Simulation summary

| formula | system | functional | remark | result |
|---|---|---|---|---|
| a-InGaZnO (In:Ga:Zn = 1:1:4) | Ga atom (neighbours O at 1.80, 1.80, 1.82 and 1.92 Å; nearest metal Zn at 2.91 Å; 2.46 Å from the defect) at interstitial H (charge +1; as a hydroxyl; nearest metals Ga at 2.5 Å, Zn at 2.5 Å, Zn at 2.5 Å, Zn at 2.6 Å and Zn at 2.9 Å) | HSE06 on r²SCAN geometries | such values missed their lab check; a learned potential made the glass | NQCC C_Q for Ga-71 13.5 MHz; η_Q 0.69 |
| a-InGaZnO (In:Ga:Zn = 2:2:1) | Ga atom (bonded to 4 O; 2.49 Å from the defect) at interstitial H (charge +1; as a hydroxyl; nearest metals Ga at 2.3 Å, Ga at 2.5 Å, Ga at 2.5 Å, In at 2.6 Å and Zn at 3.0 Å) | LAK on r²SCAN geometries | such values missed their lab check; a learned potential made the glass | NQCC C_Q for Ga-71 12.1 MHz |
| amorphous InGaZnO4 of low density (5.24 g/cm³) | Ga atom (bonded to 4 O at 1.81 to 1.89 Å) (the 3rd highest in coupling of 3 such), defect-free, quenched sample 1 | HSE06 on r²SCAN geometries | such values missed their lab check; a learned potential made the glass | NQCC C_Q for Ga-71 -15.9 MHz |
| amorphous In-Ga-O with In:Ga = 1:5 | Ga atom (bonded to 5 O at 1.81 to 2.30 Å), defect-free, melt-quenched sample 1 | r²SCAN | such values missed their lab check; a learned potential made the glass | NQCC C_Q for Ga-71 -26.8 MHz; η_Q 0.28 |
| amorphous Ga-Zn-O with Ga:Zn = 5:1 | Ga atom (bonded to 5 O at 1.85 to 2.09 Å), defect-free, melt-quenched sample 2 | r²SCAN | such values missed their lab check; a learned potential made the glass | NQCC C_Q for Ga-71 -23.5 MHz; η_Q 0.18 |
| amorphous In-Ga-Zn oxide (In:Ga:Zn = 1:3:2) | Ga atom (bonded to 4 O; 3.81 Å from the defect) at an O vacancy (charge 0; the missing O was bonded to 1 In and 2 Ga; nearest metals Ga at 1.5 Å, Ga at 1.6 Å, In at 2.7 Å, Zn at 3.3 Å and In at 3.5 Å) | HSE06 on r²SCAN geometries | such values missed their lab check; a learned potential made the glass | NQCC C_Q for Ga-71 15.7 MHz |
| amorphous In-Ga-Zn oxide (In:Ga:Zn = 10:1:1) | Ga atom (bonded to 4 O; 3.59 Å from the defect) at an O vacancy holding two H (charge +2; as one H on metal and a hydroxyl; the missing O was bonded to 3 In; nearest metals In at 1.8 Å, In at 2.3 Å, In at 2.3 Å, In at 3.2 Å and In at 3.6 Å) | r²SCAN | such values missed their lab check; a learned potential made the glass | NQCC C_Q for Ga-71 13.0 MHz; η_Q 0.81 |
| Ga2O3 (amorphous) | Ga atom (with a share of the trapped electrons; neighbours O at 1.89, 1.94 and 1.95 Å; nearest metal Ga at 2.37 Å; 3.26 Å from the defect) at interstitial H (charge -1; as a hydroxyl; nearest metals Ga at 2.4 Å, Ga at 2.7 Å, Ga at 2.8 Å, Ga at 2.9 Å and Ga at 3.1 Å) | LAK on r²SCAN geometries | such values missed their lab check; a learned potential made the glass; metals trap two of the electrons, and in HSE06 such forms are almost never as stable as charge +1; the sign means little, as η is near 1 | NQCC C_Q for Ga-71 -23.6 MHz; η_Q 0.93 |
| a-InGaZnO (In:Ga:Zn = 3:1:2) | Ga atom (bonded to 4 O; 2.59 Å from the defect) at an O vacancy (charge +2; the missing O was bonded to 2 In and 1 Ga; nearest metals In at 2.3 Å, In at 2.4 Å, Ga at 2.6 Å, Zn at 3.4 Å and Ga at 3.5 Å) | r²SCAN | such values missed their lab check; a learned potential made the glass | NQCC C_Q for Ga-71 -18.9 MHz; η_Q 0.88 |
| amorphous In-Ga-O with In:Ga = 1:2 | Ga atom (bonded to 6 O; 3.91 Å from the defect) at an O vacancy holding one H (charge -1; as H on metal; the missing O was bonded to 1 In and 3 Ga; nearest metals In at 2.0 Å, Ga at 2.1 Å, Ga at 2.2 Å, Ga at 2.4 Å and Ga at 3.2 Å) | LAK on r²SCAN geometries | such values missed their lab check; a learned potential made the glass; metals trap two of the electrons, and in HSE06 such forms are almost never as stable as charge +1 | NQCC C_Q for Ga-71 28.6 MHz |
| a-InGaZnO (In:Ga:Zn = 2:1:1) | Ga atom (bonded to 4 O; to 5 O without the defect; 3.95 Å from the defect) at an O vacancy (charge +2; the missing O was bonded to 4 In; nearest metals In at 2.1 Å, In at 2.5 Å, In at 2.6 Å, In at 2.7 Å and Zn at 3.6 Å) | r²SCAN | such values missed their lab check; a learned potential made the glass | NQCC C_Q for Ga-71 22.0 MHz; η_Q 0.56 |
| a-InGaZnO (In:Ga:Zn = 1:2:1) | Ga atom (bonded to 5 O; 3.98 Å from the defect) at an O vacancy (charge +2; the missing O was bonded to 3 Ga; nearest metals Ga at 2.0 Å, Ga at 2.1 Å, Ga at 2.2 Å, Zn at 2.7 Å and Zn at 3.1 Å) | HSE06 on r²SCAN geometries | such values missed their lab check; a learned potential made the glass; the sign means little, as η is near 1 | NQCC C_Q for Ga-71 19.8 MHz |